DFT results

When the (100) surface of Zr2Au in I4/mmm (5.0 Å film) is calculated with rev-vdW-DF2, the density of electronic states g(E) within roughly 0.2 eV on either side of the Fermi level is 1.367 states/eV per atom.
We ran PBE on a film, in (001) orientation, of Ti2Ag (about 12 Å thick) and found that its density of electronic states g(E) within roughly 0.2 eV on either side of the Fermi level is 1.560 states/eV per atom.
When the Cd2Sn3O8(110) surface in C2/m (10.9 Å film) is calculated with SCAN, the CBM depth below vacuum is 5.56 eV.
We ran PBEsol on the Ni4GeSi(100) surface in Pmn21 (7.5 Å film) and found that its mean NN distance is 2.338 Å, its z_max − z_min of the slab's atomic positions is 6.192 Å and its shortest interatomic distance is 2.274 Å.
When neutral selenium on the antimony site (Se_Sb) (site 2 of 4) in Sb4SeS5 in P1 (30-atom cell) is calculated with PBE+D3(BJ), the average outward displacement of the defect's nearest neighbors is 0.029 Å and the largest host-atom relaxation distance is 0.321 Å.
We ran PBE on the Ti2HfCN2(001) surface in Immm (13.9 Å film) and found that its density of electronic states g(E) within roughly 0.2 eV on either side of the Fermi level is 0.405 states/eV per atom.
We ran PBE on a neutral Al-on-In antisite in InGaAl2O6 in R3 (40-atom cell) and found that its computed widest band gap in the vicinity of the Fermi level is 3.244 eV and its computed occupied-unoccupied gap is 3.244 eV.
We ran PBE+D3(BJ) on Hg3B2O6 in R-3c and found that its computed energy gap is 2.51 eV.